compound; symmetry; case; theory; remark; result
Pd(111) (clean surface); -; "Cl atom (in Cl3Si; bonded to Si; one of 2 alike) of reacted SiCl4 (split into Cl3Si (on Pd) and Cl (on Pd)), adsorbed at a surface density of 0.95 × 10¹⁴ per cm²"; r²SCAN ΔSCF on r²SCAN+rVV10 geometries; "its lab check passed, but had no case like this; other products may be lower"; EB(Cl 2p3/2) (EF = 0, calibrated to one experimental line) 198.28 eV
gaseous Ti(GeH3)(NMe2)3⁻; -; doublet, anion of: tris(dimethylamido)(germyl)titanium; ωB97X-D3(BJ); -; "Hirshfeld atomic charge of Ti 0.35 e; Hirshfeld charge on the germyl ligand -0.43 e; lowest Hirshfeld charge on a single dimethylamido ligand -0.32 e; most positive Hirshfeld partial charge on a single N(CH3)2 ligand -0.28 e; Hirshfeld spin population on the Ti atom 0.89; Hirshfeld spin population on the germyl ligand 0.03"
rhombohedral perovskite lanthanum aluminium oxide; -; hydrogen–vacancy defect pair (H_i–V_Al), charge -2, C1 symmetry, local vibrational mode: the only one, mainly a stretch of O-H; RPBE at r²SCAN's lattice; the structure changed as it relaxed; harmonic frequency 3403 1/cm
Cu(111) (clean surface); -; "C atom (bonded to 3 H and C; one of 2 alike) of intact adsorbed Et2S, adsorbed at a surface density of 1.14 × 10¹⁴ per cm²"; PBEsol ΔSCF on r²SCAN+rVV10 geometries; "not checked against measurements; the hole is probably overscreened in this small cell"; core-level C 1s binding-energy shift (relative to C bonded to 3 H and C in gaseous Et2S, after adding the adsorbate-free surface's work function) -0.43 eV
monoclinic (P21/c) ZrO2 with Ce on 12.5% of the cation sites; -; clamped to the polar phase's (001) plane at -2% biaxial strain, in its own lowest orientation, one quasi-random Zr28Ce4O64 cell; HSE06 on r²SCAN+rVV10 geometries; "not checked against measurements; the monoclinic phase is strongly distorted"; energy above the polar Pca2_1 film -30.4 meV per formula unit
a 5-atom Co cluster on bare RuAl(110); -; lowest form found, unreacted with the surface; r²SCAN+rVV10; "this method missed its lab check; a larger cell may hold a lower, longer shape; the program warned about an electronic state; the slab's magnetism may be an artefact"; single-atom removal energy, referenced to an isolated adatom on the surface 0.54 eV
3C-carborundum; -; yttrium substituting for silicon (YSi), defect conc. 1E20/cm3, q = +1, 2 unpaired e⁻, excl. free-carrier scattering; HSE06 (partly with r²SCAN force constants) + T-matrix and Boltzmann transport; "the same calculation in r2SCAN missed its lab check on dopants that give free carriers; leaves out scattering by the defect's spin or reorientation; may not be converged in the phonon mesh; from a small supercell, whose images affect the defect strongly"; LTC at 300 K with the defect modelled solely by its mass difference ΔM 246 W m⁻¹ K⁻¹
SiH2(NEt2)2 adsorbed on α-cristobalite SiO2(101) with 4.9 F per nm²; -; coverage 0.61 per nm², intact; rev-vdW-DF2//r²SCAN+rVV10; not checked against measurements; adsorption energy, defined as E(adsorbate/surface) − E(surface) − E(free adsorbate) -0.51 eV
hexagonal vanadium aluminium carbide; #194; gallium substituting for aluminum (Ga_Al); r2SCAN; -; "μ(Ga) 0 μ_B; trace of the relaxation volume tensor -0.4 Å3; shortest Ga-V interatomic distance 2.72 angstrom; shortest Ga-Al interatomic distance 2.89 angstrom"
wurtzite-structure AlN containing 16.7 at.% magnesium and 16.7 at.% silicon relative to total cations; -; +2% biaxially strained (0001) film, disorder represented by a single Al32Mg8Si8N48 SQS, concerted polarization flip through the flat-layered hexagonal structure; r²SCAN+rVV10; not checked against measurements; "ferroelectric switching barrier 298.9 meV per formula unit; ΔE between final and initial polarization states, E_final − E_initial, with dopants kept on their original sites 1.1 meV per formula unit; switched charge density along c divided by two (Ps) 125.1 μC cm⁻²"
O_N at an interfacial N dangling bond with three Ga back-bonds in Al2SiO5/GaN(0001); -; at a depth of 1.3 Å in GaN, measured from interface 2 between its N face (000-1) and Al2SiO5; r2SCAN; "one site in one model; shallow levels aren't counted"; stable charge state across the GaN band gap 0.00 e
MgZnO2 (Pmc2₁) with 3.12% Nb on the Mg site, 6.6×10²⁰ Nb atoms/cm³; -; ordered alloy, periodically repeated neutral dopants, lattice constants fixed at the undoped r2SCAN values, no SOC; LAK on r²SCAN geometries; not checked against measurements; "Nb contribution to the conduction band minimum 1.3 %; energy of the minority-spin conduction band edge relative to the majority-spin edge 0.025 eV"
reaction SiH3CH3* → SiH2CH3* + H* on Si-terminated IrSi(011) (axes b < a < c) precovered with 8.9 CH3 per nm²; -; lateral cell area: 1.57 nm²; r²SCAN+rVV10//rev-vdW-DF2; "the same calculation in rev-vdW-DF2 missed its lab check on clean surfaces' barriers; the layer has a lower arrangement that the search missed; counts from the reactant's rearranged layer; the top may be too high, as its layer is in a higher form than the reactant's; the clean surface's value is doubtful"; change in transition-state energy from the clean surface, with both energies relative to the gas 2.14 eV
amorphous multicomponent oxide with In, Ga and Zn cations in a mole ratio of 3:1:1; -; "In atom (neighbours O at 2.07, 2.14, 2.15, 2.19 and 2.34 Å; nearest metal In at 3.29 Å; 2.66 Å from the defect) at an O vacancy (charge +2; the missing O was bonded to 4 In; nearest metals In at 2.2 Å, In at 2.6 Å, In at 2.7 Å, In at 3.1 Å and In at 3.6 Å)"; LAK ΔSCF on r²SCAN geometries; "not checked against measurements; a learned potential made the glass; without the cell's charged background, about 0.2 eV higher per unit of positive charge"; ΔBE(In 3d) relative to the In mean in the defect-free film 0.44 eV
Al(N(CH3)2)2I adsorbed on Al/Cu-terminated η2-CuAl(001) (axes b < c < a); -; -; RPBE//rev-vdW-DF2; the same calculation in rev-vdW-DF2 missed its lab check on binding energies; "harmonic ΔG_ads at 200 °C, 10 Pa 0.05 eV; harmonic ΔG_ads at 300 °C, 10 Pa 0.38 eV; harmonic ΔG_ads at 400 °C, 10 Pa 0.71 eV"
monoclinic zirconium(IV) oxide; -; tantalum interstitial (Ta_i), in the lowest-lying minimum on its diffusion path; PBEsol; "a rival form or path lies close; the supercell may bias an open shell's anisotropy; not checked against measurements"; "lowest diagonal component of the elastic dipole tensor in its principal axes, for charge state +2 and a Fermi level at the valence band edge (positive if it swells the crystal) 9.0 eV; intermediate principal component of the defect elastic dipole in charge state +2, Fermi energy at the valence-band maximum, positive for a defect that expands the host 19.6 eV; largest principal elastic dipole component, q = +2, Fermi level referenced to and set at the VBM (positive sign for lattice dilation) 22.6 eV"
amorphous indium zinc oxide with an atomic In:Zn ratio of 5:1; -; In atom (bonded to 6 O at 2.06 to 2.33 Å), no defects, quench #6; r²SCAN with semicore states; "such values missed their lab check, which had only other elements; a learned potential made the glass"; QCC C_Q for In-115 289 MHz
the gas-phase dissociative ionization e⁻ + LaEt2(OH) → LaEt(OH) + C2H5⁺ + 2 e⁻; -; -; B2GP-PLYP-D3(BJ)//ωB97X-D3(BJ); not checked against measurements; thermochemical threshold at 0 K 10.60 eV
unsupported (101) slab of rutile GeO2 (space group P42/mnm) containing 6 cation layers; -; bare slab, in-plane cell relaxed, areas from the unrelaxed cell; r²SCAN+rVV10; this method missed its lab check; "interlayer relaxation between cation layers 1 and 2 relative to the bulk (numbered from the surface, averaged over both faces) -1.0 %; interlayer relaxation between cation layers 2 and 3 relative to the bulk (numbered from the surface, averaged over both faces) 1.4 %; interlayer relaxation between cation layers 3 and 4 relative to the bulk (numbered from the surface, averaged over both faces) 0.5 %"
aqueous cleavage of the Si-Si bond of SiH(OSiH3)2-SiH3 (a cluster model of silicon's native oxide) by water (helped by NH3); -; 3 extra explicit H2O, [etchant] = 1 M, associative alternative to the lowest pathway found; LC-ωPBE-D3(BJ)/SMD//B3LYP-D4; this method missed its lab check; Gibbs free energy barrier at 25 °C (largest rise from the reactants or any preceding minimum) 63.6 kJ/mol
reaction (CH3)2NNH2* → N(CH3)2* + NH2* on Ru(0001) precovered with 2.9 tmm per nm²; -; 1.02 nm² cell, tmm: trimethylenemethane; RPBE//rev-vdW-DF2; any barrier to entering the layer is left out; ETS − E(gas-phase reactant) 2.12 eV
hafnon (hafnium(IV) silicate); -; scandium substituting for hafnium (ScHf), net spin moment: 1 μB for charge 0, 0 μB for charge -1; HSE06; "the same atoms are lower as another defect; from an extrapolated curve; such values missed their lab check"; "Franck–Condon energy EFC in final charge state 0, from the ground-state geometry of initial charge state -1 0.99 eV; Huang–Rhys factor on the q = 0 potential energy surface, starting from the q = -1 structure 26"
C dangling bond (backed by three Si, a C adatom over a second-layer C) with P in place of the C near the interface of SiO2 on the polar faces of 4H-SiC; -; d = 0.4 Å into a-SiO2 from interface 1, 4H-SiC(0001) Si face / a-SiO2; r2SCAN; "one site in one model; the same calculation in HSE06 missed its lab check"; "trap energy ET − EV for the +2/+1 transition, with EV of 4H-SiC 0.20 eV; trap energy ET − EV for the +1/0 transition, with EV of 4H-SiC 0.62 eV"
W(OH)3Br2 + H2O → W(OH)4Br + HBr (gas-phase protonolysis); -; -; PBE0-D3(BJ)//ωB97X-D3(BJ); "the same calculation in ωB97M-V missed its lab check on activation energies; strong spin-orbit coupling is left out"; transition-state enthalpy (298 K, doublet, step 2 of 2) relative to infinitely separated reactants -13.8 kJ/mol